DFT results

crystal & space group & system & theory & remark & result \\
\hline
Y$_{4}$AsSe$_{3}$ & Pm$\bar{3}$m & - & N12 & - & N(E) within ~0.4 eV of E$_{F}$ 0.460 states/eV per atom \\
Ca$_{2}$RhPdSn$_{4}$ & Amm2 & - & HSEsol & - & N(E) within ~0.4 eV of E$_{F}$ 0.316 states/eV per atom \\
AgIn$_{2}$ & Fm$\bar{3}$m & - & optB88-vdW & doubtful & N(E) within ~0.4 eV of E$_{F}$ 0.359 states/eV per atom \\
Ti$_{7}$Nb$_{3}$Ga$_{3}$Sb$_{3}$ & P$\bar{6}$2m & neutral Ti monovacancy (V$_\text{Ti}$) (15-fold site), 32-atom supercell & OFR2 & - & N(E) within ~0.4 eV of E$_{F}$ 0.803 states/eV per atom \\
TiPtCu2 & P21/m & - & HSE06 hybrid DFT & - & N(E) within ~0.4 eV of E$_{F}$ 0.385 states/eV per atom \\
Ti3Al7 & P-1 & Ga substituting for Al (site 3 of 4), 1 in 21 & r2SCAN meta-GGA & - & N(E) within ~0.4 eV of E$_{F}$ 0.435 states/eV per atom \\
Zr$_{2}$Si$_{2}$TeSe & P4mm & As substituting for Si (As$_\text{Si}$), site fraction 1/8 & r2SCAN+rVV10 & - & N(E) within ~0.4 eV of E$_{F}$ 0.232 states/eV per atom \\
Mg$_{3}$Y$_{3}$PdCuAl & P3 & neutral Pd-on-Y antisite defect (Pd$_\text{Y}$), 27-atom supercell & r2SCAN meta-GGA & - & N(E) within ~0.4 eV of E$_{F}$ 0.651 states/eV per atom \\
Ir$_{7}$Cu & Fm$\bar{3}$m & Li substituting for Cu (Li$_\text{Cu}$), site fraction 1/4 & vdW-DF-cx & - & N(E) within ~0.4 eV of E$_{F}$ 1.090 states/eV per atom \\
Ti3CuAl2 & P2/m & Co substituting for Cu, 1 in 4 & DFT-LDA & - & N(E) within ~0.4 eV of E$_{F}$ 0.990 states/eV per atom \\
Ni$_{2}$AgIn$_{3}$ & Cmmm & Zn substituting for Ag (Zn$_\text{Ag}$), site fraction 1/6 & HSE06 hybrid DFT & - & N(E) within ~0.4 eV of E$_{F}$ 0.317 states/eV per atom \\
Ba$_{2}$SrAg$_{2}$ & P4/mbm & neutral Ba-on-Sr antisite defect (Ba$_\text{Sr}$), 30-atom supercell & r2SCAN+SOC & - & N(E) within ~0.4 eV of E$_{F}$ 0.774 states/eV per atom \\
Cu6InSi & Pmm2 & neutral Cu vacancy (site 1 of 4), 32-atom cell & r2SCAN meta-GGA & - & N(E) within ~0.4 eV of E$_{F}$ 0.297 states/eV per atom \\
CrCo$_{2}$Zn$_{2}$ & I4/mmm & - & DFT-LDA & - & N(E) within ~0.4 eV of E$_{F}$ 0.756 states/eV per atom \\
hexagonal titanium diboride & - & Ge substituting for Ti (Ge$_\text{Ti}$), site fraction 1/8 & r2SCAN meta-GGA & - & N(E) within ~0.4 eV of E$_{F}$ 0.217 states/eV per atom \\
Nb$_{12}$MoW$_{3}$ & I4/mmm & - & r2SCAN meta-GGA & - & N(E) within ~0.4 eV of E$_{F}$ 1.079 states/eV per atom; excess enthalpy over a mechanical mixture of P4/mmm Nb$_{3}$Mo and P4/mmm Nb$_{3}$W -0.382 meV/atom \\
TiNi$_{2}$Al$_{5}$ & I4/mmm & - & r2SCAN+rVV10 & - & N(E) within ~0.4 eV of E$_{F}$ 0.316 states/eV per atom \\
ZrTaSi & P4/nmm & neutral Zr monovacancy (V$_\text{Zr}$), 24-atom supercell & r2SCAN meta-GGA & - & N(E) within ~0.4 eV of E$_{F}$ 0.545 states/eV per atom \\
TiMo$_{2}$Al$_{8}$ & Cm & Ta substituting for Ti (Ta$_\text{Ti}$), site fraction 1/5 & r2SCAN+SOC & - & N(E) within ~0.4 eV of E$_{F}$ 0.380 states/eV per atom \\
YPdGa$_{2}$ & Cmcm & neutral Y-on-Pd antisite defect (Y$_\text{Pd}$), 32-atom supercell & DFT (PBEsol) & - & N(E) within ~0.4 eV of E$_{F}$ 0.440 states/eV per atom \\
Mg$_{3}$Rh$_{3}$Bi & R$\bar{3}$m & neutral Bi-on-Mg antisite defect (Bi$_\text{Mg}$), 28-atom supercell & r2SCAN meta-GGA & - & N(E) within ~0.4 eV of E$_{F}$ 0.473 states/eV per atom \\
TaMn$_{3}$ & P3m1 & neutral Ta monovacancy (V$_\text{Ta}$) (next to 12 Mn and 4 Ta), 36-atom supercell & GAM & not the ground state; doubtful & N(E) within ~0.4 eV of E$_{F}$ 1.041 states/eV per atom; spin polarization near E$_{F}$ -11.49 %; cell spin magnetic moment 31.22 μB; largest atomic spin magnetic moment 3.474 μB \\
Y5Bi4Te & I4/m & neutral Bi vacancy, 30-atom cell & DFT-LDA & - & N(E) within ~0.4 eV of E$_{F}$ 0.368 states/eV per atom \\
CeAgCd2 & Fm-3m & neutral Ce vacancy, 32-atom cell & r2SCAN meta-GGA & - & N(E) within ~0.4 eV of E$_{F}$ 0.875 states/eV per atom; spin polarization near E$_{F}$ 31.12 %; cell spin magnetic moment 7.36 μB; largest atomic spin magnetic moment 1.000 μB \\
CaAu$_{6}$Zn$_{6}$ & C2/m & - & DFT-LDA & - & N(E) within ~0.4 eV of E$_{F}$ 0.286 states/eV per atom \\
Sr$_{4}$Ga$_{3}$Ge & Pmm2 & La substituting for Sr (La$_\text{Sr}$) (next to 5 Ga and 2 Ge), site fraction 1/16 & vdW-DF2 & - & N(E) within ~0.4 eV of E$_{F}$ 0.767 states/eV per atom \\
Y$_{2}$Pd$_{4}$GaGe$_{3}$ & C222 & As substituting for Ge (As$_\text{Ge}$) (4-fold site), site fraction 1/9 & HSE06 hybrid DFT & - & N(E) within ~0.4 eV of E$_{F}$ 0.394 states/eV per atom \\
Ta$_{5}$Pd & P4/mmm & neutral H interstitial defect (H$_\text{i}$), 24-atom supercell & r2SCAN meta-GGA & - & N(E) within ~0.4 eV of E$_{F}$ 0.850 states/eV per atom \\
Ti$_{5}$PdSb$_{2}$ & C2/c & Nb substituting for Ti (Nb$_\text{Ti}$) (6-fold site), site fraction 1/20 & DFT (PBEsol) & - & N(E) within ~0.4 eV of E$_{F}$ 1.159 states/eV per atom \\
Ta$_{4}$V$_{3}$Rh & P4/mmm & Mo substituting for Ta (Mo$_\text{Ta}$), site fraction 1/16 & r2SCAN+SOC & - & N(E) within ~0.4 eV of E$_{F}$ 1.016 states/eV per atom \\
Sn5Ge9 & Imm2 & Al substituting for Sn (site 3 of 5), 1 in 10 & r2SCAN+SOC & - & N(E) within ~0.4 eV of E$_{F}$ 0.140 states/eV per atom \\
WMoIrRh & Pmmm & neutral W monovacancy (V$_\text{W}$), 32-atom supercell & DFT-LDA & - & N(E) within ~0.4 eV of E$_{F}$ 0.723 states/eV per atom \\